## BTe in Fmm2, no. 42
r²SCAN+rVV10 results
lattice constant a: 3.553 Å
b-axis lattice constant: 15.57 Å
c lattice constant: 6.139 Å
theoretical density: 5.414 g/cm3
mean nearest-neighbour distance: 2.006 Å
shortest Te nearest-neighbour distance: 2.302 Å